{"formula": "CsLuZnTe3", "sg": "Cmcm, No. 63", "xc": "mBJ", "calculated mBJ band gap indirectness (E_dir − Eg) [eV]": 0.02}
{"formula": "Cd7Se6Cl2", "sg": "P-4m2, No. 115", "xc": "mBJ", "calculated mBJ band gap indirectness (E_dir − Eg) [eV]": 0.00}
{"formula": "InSnTeI", "sg": "Pmn2_1, No. 31", "xc": "mBJ", "calculated mBJ band gap indirectness (E_dir − Eg) [eV]": 0.17}
{"formula": "KSb5S8", "sg": "Pc, No. 7", "xc": "mBJ", "calculated mBJ band gap indirectness (E_dir − Eg) [eV]": 0.02}